{"formula": "a-InGaZnO4", "case": "O atom (bonded to 2 In and 1 Ga; 2.91 Å from the defect) at an O vacancy (charge 0; the missing O was bonded to 2 Ga and 1 Zn; nearest metals Ga at 1.6 Å, Ga at 1.6 Å, Zn at 2.0 Å, Zn at 3.8 Å and In at 3.8 Å)", "xc": "LAK on r2SCAN geometries", "remark": "such values missed their lab check; a learned potential made the glass", "¹⁷O C_Q [MHz]": 4.19}